Be3Zn3SeTe5 (P3m1, trigonal), Bi_Te (site 5 of 5), 1/15 substitution by r²SCAN → substitution energy 1.99 eV
MgHf2O5 (Cmc21, orthorhombic), Hf_Mg⁰, 32-atom supercell, referenced to the pure elements by PBEsol → formation energy 1.98 eV
Ir4Co5 (I4/mmm, tetragonal), (100) surface plane, 7.7 Å thick by HISS → magnetic moment 1.63 μB per atom
MgAu2O4 (C2/c, monoclinic), Au_Mg⁰, 28-atom supercell, referenced to the pure elements by SevenNet-l3i5+D3(BJ) (machine-learned potential) → formation energy 6.32 eV
CsK3Hf4Te8 (R3m, rhombohedral) by HSE06 → formation energy -0.99 eV per atom
Sr2LaMn2O7 (I4mm, tetragonal), V_La⁰, 48-atom supercell, referenced to the pure elements by optPBE-vdW (remark: doubtful: it includes the strain energy of another functional's geometry) → formation energy 7.38 eV
DyCu4In (F-43m, cubic), Ag_In, 1/4 substitution by PBEsol (remark: doubtful: the run may have ended in a false, metastable or unconverged electronic or spin state) → density of states within about 0.4 eV of the Fermi level 1.231 states/eV per atom, spin polarisation near the Fermi level -69.70 %, net spin moment of the cell 19.28 μB, largest spin moment on one atom 4.749 μB
nevskite (BiSe) (P-3m1), Cd substituting for Bi (site 2 of 3), 1 in 18 by rVV10 (remark: doubtful) → substitution energy -0.11 eV